First-principles data

With r2SCAN meta-GGA, we obtain for Se substituting for As (Se_{As}) in CoAsS (space group P2₁3, No. 198) (substitution level 1/8) a substitution energy E_sub of 0.6 eV.
Calculations on Na substituting for La (Na_{La}) in 3R-LaCuO₂ (substitution level 1/8) with r2SCAN+D3(BJ) (remark: doubtful: it includes the strain energy of another functional's geometry) yield a substitution energy E_sub of 7.4 eV.
Calculations on Ga substituting for In (Ga_{In}) (12-fold site) in BaPt₄In₆ (space group P-6m2, No. 187) (substitution level 1/18) with DFT (PBEsol) yield a substitution energy E_sub of 0.0 eV.
With PET-OMat-S (machine-learned potential), we obtain for Au substituting for Pd (Au_{Pd}) in BaPdCuGa₂ (space group Cmme, No. 67) (substitution level 1/6) a substitution energy E_sub of 0.4 eV.
Calculations on V substituting for Nb in TaNb2C2 (space group R-3m) (1 in 14) with DFT (PBEsol) yield a substitution energy E_sub of 0.3 eV.
With PET-MAD-S 1.6 (machine-learned potential), we obtain for Si substituting for Sb (Si_{Sb}) in AgCuSb (space group P4/nmm, No. 129) (substitution level 1/8) a substitution energy E_sub of 0.5 eV.
With r2SCAN meta-GGA, we obtain for Pd substituting for Rh (Pd_{Rh}) in ZrRh₃B (space group Pm-3m, No. 221) (substitution level 1/24) a substitution energy E_sub of 1.0 eV.
With DFT (PBEsol), we obtain for Cr substituting for W (Cr_{W}) in TaWV₂C₄ (space group P2/m, No. 10) (substitution level 1/4) a substitution energy E_sub of 0.1 eV.
Calculations on Pd substituting for Ni (Pd_{Ni}) in L10 NiCu (substitution level 1/16) with SevenNet-l3i5 (machine-learned potential) yield a substitution energy E_sub of -0.4 eV.
Calculations on Ga substituting for B (Ga_{B}) in PdNi₂B (space group Cmcm, No. 63) (substitution level 1/6) with DFT (PBEsol) yield a substitution energy E_sub of 0.7 eV.
With r2SCAN meta-GGA, we obtain for Ni substituting for Mn (Ni_{Mn}) (next to 4 Al and 8 Mn) in Mn₂FeAl (space group P4mm, No. 99) (substitution level 1/16) (remark: doubtful) a substitution energy E_sub of -0.5 eV.
With HSE06 hybrid DFT, we obtain for Bi substituting for Sb (Bi_{Sb}) in Y₂Sb (space group I4/mmm, No. 139) (substitution level 1/10) a substitution energy E_sub of 0.6 eV.
Calculations on Zn substituting for Ga (Zn_{Ga}) in ZrNbGa (space group I4/mmm, No. 139) (substitution level 1/10) with HSE06 hybrid DFT yield a substitution energy E_sub of 1.3 eV.
With DFT (PBEsol), we obtain for Sb substituting for S (Sb_{S}) (site 1 of 2) in a sheet of TiS₂I₂ (substitution level 1/12) a substitution energy E_sub of 1.6 eV.
Calculations on Pb substituting for Zn in kesterite Cu2ZnGeS4 (space group I-4) (1 in 5) with DFT (PBEsol) yield a substitution energy E_sub of 1.8 eV.
With optB86b-vdW, we obtain for Nb substituting for Al (Nb_{Al}) in 2H delafossite AgAlO₂ (substitution level 1/8) (remark: doubtful: it includes the strain energy of another functional's geometry) a substitution energy E_sub of 3.9 eV.
With PET-OMat-S (machine-learned potential), we obtain for Ge substituting for Ga (Ge_{Ga}) (9-fold site) in Sr₂Ga₂Al (space group C2/m, No. 12) (substitution level 1/12) a substitution energy E_sub of -0.5 eV.
With r2SCAN+SOC, we obtain for Li substituting for Ag (Li_{Ag}) in SrAgZn₂In (space group C2, No. 5) (substitution level 1/5) (remark: doubtful: it includes the strain energy of another functional's geometry) a substitution energy E_sub of 0.2 eV.
Calculations on Se substituting for O in CuRh2O4 (space group I41/amd) (1 in 16) with HSE06 hybrid DFT (remark: doubtful: it includes the strain energy of another functional's geometry) yield a substitution energy E_sub of 1.9 eV.
Calculations on Ir substituting for Pt (Ir_{Pt}) (site 1 of 3) in Sr₂HfPt₄Ge₃ (space group C222, No. 21) (substitution level 1/12) with SevenNet-l3i5 (machine-learned potential) yield a substitution energy E_sub of 0.2 eV.
Calculations on Ni substituting for Rh (Ni_{Rh}) in Mg₄IrRhSn₂ (space group P-6m2, No. 187) (substitution level 1/4) with DFT (PBEsol) (remark: doubtful) yield a substitution energy E_sub of 0.6 eV.
Calculations on Ni substituting for Rh (Ni_{Rh}) in RhAsS (space group Pca2₁, No. 29) (substitution level 1/8) with HSE06 hybrid DFT (remark: doubtful: it includes the strain energy of another functional's geometry) yield a substitution energy E_sub of 1.7 eV.
Calculations on S substituting for P (S_{P}) (next to 2 Al and 2 In) in In₄Al₂N₃P₃ (space group Cm, No. 8) (substitution level 1/9) with r2SCAN+SOC (remark: doubtful: it includes the strain energy of another functional's geometry) yield a substitution energy E_sub of -1.4 eV.
With HSE06 hybrid DFT, we obtain for P substituting for Se (P_{Se}) (next to 3 Cu and 3 Hf) in Cu₂HfSe₃ (space group P-1, No. 2) (substitution level 1/12) (remark: doubtful: it includes the strain energy of another functional's geometry) a substitution energy E_sub of 1.6 eV.
With SevenNet-l3i5 (machine-learned potential), we obtain for Ag substituting for Cd (site 2 of 5) in Cd5Zn3S8 (space group P3m1) (1 in 15) a substitution energy E_sub of 1.5 eV.
With WC, we obtain for Bi substituting for As (Bi_{As}) in BaHfAs₂O₈ (space group P-3, No. 147) (substitution level 1/6) (remark: doubtful: it includes the strain energy of another functional's geometry) a substitution energy E_sub of 3.3 eV.
Calculations on Zn substituting for In (Zn_{In}) (site 4 of 4) in In₆P₅As (space group Pmm2, No. 25) (substitution level 1/12) with DFT (PBEsol) yield a substitution energy E_sub of 0.5 eV.
Calculations on Sn substituting for Mn (Sn_{Mn}) (4-fold site) in cubic quadruple perovskite LaMn₇O₁₂ (substitution level 1/14) with OFR2 (remark: doubtful: it includes the strain energy of another functional's geometry) yield a substitution energy E_sub of 1.9 eV.
With r2SCAN+rVV10, we obtain for Te substituting for S (site 2 of 2) in MgCu2SiS3Se (space group Cm) (1 in 12) a substitution energy E_sub of 1.5 eV.
With HSE06 hybrid DFT, we obtain for vanadium substituting for Nb in Cs₂NaNbOF₅ (space group I4mm, No. 107) (substitution level 1/4) a substitution energy E_sub of -3.8 eV.
Calculations on Ge substituting for Ga (Ge_{Ga}) (14-fold site) in Ti₄NbGa₃ (space group I4/mmm, No. 139) (substitution level 1/12) with SCAN+rVV10 (remark: doubtful: it includes the strain energy of another functional's geometry) yield a substitution energy E_sub of 0.1 eV.
Calculations on Ni substituting for Fe (Ni_{Fe}) in CuAl2-type FeGe₂ (substitution level 1/8) with HSE06 hybrid DFT (remark: doubtful) yield a substitution energy E_sub of -0.2 eV.